DFT results

InAl₃P₄ (Cm) | r2SCAN+D4 | heat of formation: -0.63 eV per atom
Ti₂WC₂ (R3m) | HSE (remark: without LO-TO splitting) | highest optical phonon frequency at Γ: 716 1/cm
LaLuY2O6 (Pm), -0.5% uniaxial strain along [100] | GGA-PBEsol | strain energy: 0.130 meV atom⁻¹ | uniaxial tensile stress (negative in compression): -0.604 GPa
VZn3 (Fmmm) | HSE | computed band gap: 0.00 eV
AuCu₂PS₄ (I4̄2m) | LDA | m_e*: 0.18 m_0
ZnZrNi2 (P4/mmm) | GGA-PBEsol | bulk elastic modulus: 151 GPa
TiPd₅Si₄ (P4/mmm) | MACE-MPA-0 (machine-learned potential) | C11: 143.0 GPa | C12: 158.5 GPa | C13: 155.3 GPa | C33: 183.5 GPa | C44: 28.78 GPa
InAl₅P₄As₂ (P3m1), on the lattice of InAl5P4Sb2 | PBEsol+D3(BJ) | computed band gap: 0.74 eV
hR24-tungsten triboride | r²SCAN | lowest zone-center optical phonon frequency (negative if imaginary): 189.8 1/cm
IrCu2Al (F-43m) | LDA | average DOS within approximately ±0.2 eV of the Fermi level: 0.342 states/eV per atom | average band velocity magnitude at E_F: 7.397 10⁵ m/s
anti-CdI2-type dititanium oxide (P3̄m1), +1% uniaxial strain along [1-100] | GGA-PBEsol | V/N: 11.9 A^3/atom
CdY2ScN (P4/mmm) | AM05 | V/N: 20.3 A^3/atom